According to r2SCAN, NiZr<sub>3</sub>N<sub>3</sub> (space group P4/mmm) has a formation enthalpy of -1.7 eV per atom.

At the r2SCANh level, Bi<sub>2</sub>O<sub>2</sub>Te (space group I4/mmm) shows a formation enthalpy of -0.9 eV per atom.

At the r2SCAN+U level, NaMn<sub>2</sub>O<sub>4</sub> (space group P-1) shows a formation enthalpy of -2.0 eV per atom.

According to r2SCAN+rVV10, CaHo<sub>2</sub>Te<sub>2</sub>Se<sub>2</sub> (space group P2/m) has a formation enthalpy of -2.0 eV per atom.

At the r2SCAN level, MnWO4 (space group P2/c) shows a formation enthalpy of -2.3 eV per atom. Measurements on it find a formation enthalpy of -315.52 kcal/mol, or -2.2804 eV/atom (298 K, derived using literature thermochemical data, hydrogen reduction equilibrium).

According to r2SCAN, SrPt<sub>3</sub>Ge (space group P4/nmm) has a formation enthalpy of -0.8 eV per atom.

At the r2SCANh level, ordered Ga<sub>0.75</sub>Al<sub>0.25</sub>P (space group I-42m) shows a formation enthalpy of -0.6 eV per atom.

At the r2SCAN+rVV10 level, AgCuIn<sub>2</sub>S<sub>4</sub> (space group I-4) shows a formation enthalpy of -0.6 eV per atom.

According to r2SCAN, Ca<sub>6</sub>Sn<sub>2</sub>NF (space group Fm-3m) has a formation enthalpy of -1.4 eV per atom.

At the r2SCAN level, alpha-Al<sub>2</sub>O<sub>3</sub> shows a formation enthalpy of -3.3 eV per atom. As measured, it has a formation enthalpy of -1677 kJ/mol (α).

According to HSE06, LiCuIn<sub>2</sub>Te<sub>4</sub> (space group I-4) has a formation enthalpy of -0.6 eV per atom.

According to r2SCAN+rVV10, Ag<sub>2</sub>CdGeS<sub>4</sub> (space group Pc) has a formation enthalpy of -0.4 eV per atom.

According to r2SCAN+U+rVV10, Na<sub>2</sub>CuF<sub>4</sub> (space group P2<sub>1</sub>/c) has a formation enthalpy of -2.5 eV per atom.

According to r2SCAN, Ba2Y2O5 (space group Ima2) has a formation enthalpy of -3.3 eV per atom.

According to r2SCAN, Mg2CdWO6 (space group R3) has a formation enthalpy of -2.4 eV per atom.

According to r2SCAN, Pb<sub>2</sub>Y<sub>2</sub>O<sub>7</sub> (space group Fd-3m) has a formation enthalpy of -2.3 eV per atom.